We ran r2SCAN ΔSCF on Ir on Ti's site in tetragonal SrTiO3 [I4/mcm] (charge -1, atom: Sr with 12 O at 2.67 to 2.86 Å and 1 Ir at 3.38 Å, 3.4 Å from the defect) (remark: such values missed their lab check, which had only other elements) and found that its binding-energy shift of the Sr 3d photoemission peak from its position in the defect-free material is 0.13 eV, its Sr 3d initial-state CLS vs. defect-free bulk is 0.15 eV and its final-state term of the Sr 3d CLS (referenced to the defect-free bulk) is -0.02 eV.